Computed values

HSE06 predicts that Pt5CuAl4 (P4/mmm) (on the lattice of Ni5CuAl4) has a density of states within about 0.2 eV of the Fermi energy of 0.256 states/eV per atom. HSE12s+SOC predicts that ordered Hf$_{0.5}$Zr$_{0.5}$Ni$_2$ (F$\bar{4}$3m) has a density of states within about 0.2 eV of the Fermi energy of 0.433 states/eV per atom. HSEsol+SOC gives Sr2Ga2Bi (Cmmm) (+3% biaxial strain in the (001) plane) a density of states within about 0.2 eV of the Fermi energy of 0.466 states/eV per atom, a strain-induced change in total energy of 11.71 meV atom⁻¹ and a mean in-plane stress σ$_∥$ (positive = tensile) of 1.417 GPa. OFR2 predicts that Zn$_2$Au$_5$Cd (I4/mmm) has a density of states within about 0.2 eV of the Fermi energy of 0.306 states/eV per atom. PBEsol gives Ru2N (I41/amd) a density of states within about 0.2 eV of the Fermi energy of 1.221 states/eV per atom. optB88-vdW gives MoP2 (C2/m) a density of states within about 0.2 eV of the Fermi energy of 0.247 states/eV per atom. r2SCAN gives TiSiP (P4/nmm) a density of states within about 0.2 eV of the Fermi energy of 0.329 states/eV per atom, a Hill shear modulus of 90.66 GPa, a Young's modulus (Voigt–Reuss–Hill average) of 224.8 GPa, a stiffness matrix element C11 of 296.4 GPa, a stiffness matrix element C12 of 79.45 GPa and a stiffness matrix element C13 of 62.11 GPa. mTASK gives Ni4Ag5 (I4/mmm) (on the lattice of Ni4Cu5) a density of states within about 0.2 eV of the Fermi energy of 0.778 states/eV per atom.